Computed values

a single Ir adatom at an A step (with a square microfacet), with Mn in every second site of its edge, of Ir(111) / transition-state theory on RPBE with PBEsol's prefactor (remark: the same calculation in r2SCAN+rVV10 missed its lab check on barriers; the adatom is metastable, as it's lower once it enters or rearranges the surface; the added element's arrangement is assumed) / per-path rate constant for interlayer hopping down the step at 25 °C: 0.029 s⁻¹ / per-path rate constant for interlayer hopping down the step at 100 °C: 18 s⁻¹ / per-path rate constant for interlayer hopping down the step at 250 °C: 28000 s⁻¹ / per-path rate constant for interlayer hopping down the step at 400 °C: 1.6e+06 s⁻¹
a single Ru adatom at an A step (with a square microfacet), with Ta in every third site of its edge, of Ru(0001) / transition-state theory on PBEsol (remark: the same calculation in r2SCAN+rVV10 missed its lab check on barriers; the added element's arrangement is assumed) / per-path rate constant for interlayer hopping down the step at 25 °C: 4.3e-08 s⁻¹ / per-path rate constant for interlayer hopping down the step at 100 °C: 0.00043 s⁻¹ / per-path rate constant for interlayer hopping down the step at 250 °C: 16 s⁻¹ / per-path rate constant for interlayer hopping down the step at 400 °C: 5300 s⁻¹
stepped Cu(100) with a single Cu adatom and a close-packed step having W at every second edge position / transition-state theory on RPBE with PBEsol's prefactor (remark: the same calculation in r2SCAN+rVV10 missed its lab check on barriers; the added element's arrangement is assumed) / per-path rate constant for interlayer hopping down the step at 25 °C: 40000 s⁻¹ / per-path rate constant for interlayer hopping down the step at 100 °C: 1.6e+06 s⁻¹ / per-path rate constant for interlayer hopping down the step at 250 °C: 1.1e+08 s⁻¹ / per-path rate constant for interlayer hopping down the step at 400 °C: 1.1e+09 s⁻¹
single Rh adatom at a B-type step on Rh(111) with Zn in every other edge site / transition-state theory on RPBE with PBEsol's prefactor (remark: the same calculation in r2SCAN+rVV10 missed its lab check on barriers; the adatom is metastable, as it's lower once it enters or rearranges the surface; the added element's arrangement is assumed) / per-path rate constant for interlayer hopping down the step at 25 °C: 0.030 s⁻¹ / per-path rate constant for interlayer hopping down the step at 100 °C: 18 s⁻¹ / per-path rate constant for interlayer hopping down the step at 250 °C: 25000 s⁻¹ / per-path rate constant for interlayer hopping down the step at 400 °C: 1.4e+06 s⁻¹